ZnTi2 (Cmcm) by r2SCAN meta-GGA -> titanium 3d density of states at the Fermi energy per eV per titanium atom 0.82, zinc 3d density of states at the Fermi energy per eV per zinc atom 0.013
ZnFe4V (F-43m) by r2SCAN meta-GGA -> vanadium 3d density of states at the Fermi energy per eV per vanadium atom 0.30, iron 3d density of states at the Fermi energy per eV per iron atom 0.26, zinc 3d density of states at the Fermi energy per eV per zinc atom 0.009
Ga4Co4Y3 (I-43m) by r2SCAN meta-GGA -> yttrium 4d density of states at the Fermi energy per eV per yttrium atom 0.69, cobalt 3d density of states at the Fermi energy per eV per cobalt atom 0.87, gallium 4s density of states at the Fermi energy per eV per gallium atom 0.029, gallium 4p density of states at the Fermi energy per eV per gallium atom 0.31
Ir2DySi2 (P4/nmm) by r2SCAN meta-GGA -> dysprosium 5d density of states at the Fermi energy per eV per dysprosium atom 0.62, iridium 5d density of states at the Fermi energy per eV per iridium atom 0.35, silicon 3p density of states at the Fermi energy per eV per silicon atom 0.30